- Ta7Sb(110) slab [F4132, no. 210]: r2SCAN surface energy 2.49 J/m2
- Zr3B2C2 [R-3m, no. 166]: PBEsol bulk modulus 239 GPa
- Ni2F5 [C2/c]: r²SCAN+U largest atomic moment 1.71 μB, magnetisation 0.00 T, lead of parallel spins over the best other order -6 meV per magnetic atom
- delafossite CuRhO2(10-11) slab [R-3m, no. 166]: r²SCAN+rVV10 surface energy 1.94 J/m2
- KAcS2 [R-3m, no. 166]: r²SCAN+rVV10 volume 30.7 Å³/atom
- CuAu-ordered GaAlAs2 [P-4m2]: a fit to the RPA's screening (on r²SCAN's bands) inverse range of the screening 1.19 Å⁻¹
- RbBaSb [P63/mmc, no. 194]: r2SCAN electronic permittivity by r2SCAN 7.68
- MgGa2SiAs4 [I-42m, no. 121]: a fit to the RPA's screening (on r²SCAN's bands) inverse range of the screening 1.18 Å⁻¹
- SiB [P63/mmc]: time-dependent r²SCAN main peak of electron energy loss by TDDFT 21.0 eV
- CsRbHfWB2O9 [P21, no. 4]: HSE06 computed least direct gap 5.78 eV
- SrLaNi2O6 [Fm-3m, no. 225], double counting: following, bands: r2scan, kelvin: 600: r²SCAN+DMFT at 600 K resistivity's change with a tenth of the assumed scattering rate 62 %
- CuBeSi3 [Pmm2], no spin: r2SCAN formation energy 0.03 eV/atom
- HfTe2O6 [C2/m, no. 12]: r2SCAN net magnetic moment 0.00 μB/atom
- Ga2Se5 [C2, no. 5]: r²SCAN+rVV10 shear modulus 14 GPa, Young's modulus 34 GPa
- CdInGaSnP4 [I-4, no. 82]: HSE06+D3 net magnetic moment 0.00 μB/atom
- LaMnGeO5 [Pbam]: r²SCAN+U largest atomic moment 3.30 μB, magnetisation 0.00 T, lead of parallel spins over the best other order -51.2 meV per magnetic atom
- HfTi2Nb4Mo [R-3m, no. 166], pair: Nb Ti: PET-MAD, in a cluster expansion on structures that the potential relaxed and DFT didn't ordering energy by a learned potential's cluster expansion 5 meV per atom
- monoclinic Cu2GeS3 [Cc, no. 9]: r2SCAN volume 18.3 Å³/atom
- NaGaSn2 [Pna21]: r2SCAN net magnetic moment 0.00 μB/atom
- chalcopyrite ZnSiAs2 [I-42d, no. 122]: r²SCANh, of the electrons alone, at long wavelengths birefringence 0.023, refractive index 3.195; vs lab value: refractive index = 3.19 (chalcopyrite, at 10600 nm)
- NaSrMg [P3m1, no. 156]: r2SCAN formation energy -0.02 eV/atom
- AgNi2TeO6 [P1, no. 1]: r²SCAN+U bulk modulus 154 GPa
- Zn3BeSe4 [R3m, no. 160], temperature: 300: r2SCAN lattice thermal conductivity along c at 300 K by the Boltzmann equation in r2SCAN 13.80 W/(m K), rise in the lattice thermal conductivity in r2SCAN at 300 K with one isotope of each element 5.0 %
- LiZrRhSn [F-43m]: DD-r²SCANH with spin-orbit coupling excess of the least direct gap over the band gap by DD-r2SCANH 0.53 eV
- Mn3Co3GeSiP [P-6, no. 174]: r2SCAN volume 12.0 Å³/atom
- Nb19Ge5 [Pmmm, no. 47]: r2SCAN density 8.54 g/cm³, energy above competing phases 30 meV/atom, cohesive energy 6.19 eV/atom, states at Fermi level 1.12 per eV per atom
- YCo3O6 [C2/m, no. 12], temperature: 300, mass of: Co, mass: 92.9: Boltzmann equation in PET-MAD, on a structure that the potential relaxed and DFT didn't, with Co's mass set to 92.9 share of the lattice thermal conductivity that is tunnelling between modes at 300 K by the Boltzmann equation in a learned potential, with one element's mass changed 0.79 %, share of the heat-carrying phonons' scattering that is by four-phonon collisions at 300 K by the Boltzmann equation in a learned potential, with one element's mass changed 4.9 %, free path beyond which half of the heat is carried at 300 K by the Boltzmann equation in a learned potential, with one element's mass changed 36.6 nm, lattice thermal conductivity along a at 300 K by the Boltzmann equation in a learned potential, with one element's mass changed 34.91 W/(m K), lattice thermal conductivity along b at 300 K by the Boltzmann equation in a learned potential, with one element's mass changed 28.81 W/(m K), lattice thermal conductivity along c at 300 K by the Boltzmann equation in a learned potential, with one element's mass changed 13.10 W/(m K)
- MgB2O4 [I-4, no. 82]: r2SCAN shear modulus 101 GPa, Young's modulus 255 GPa
- CuBO2 [R-3m]: r²SCANh volume 7.5 Å³/atom
- CaLaAg2O4 [P4/mmm, no. 123], wavelength: 633, thickness: 10: PBEsol, from the optical spectrum plasma energy of the free electrons 3.91 eV
- WRu6Ir [P-6m2, no. 187]: r2SCAN net magnetic moment 0.00 μB/atom
- K3Ba2P [R-3m, no. 166]: r2SCAN formation energy -0.52 eV/atom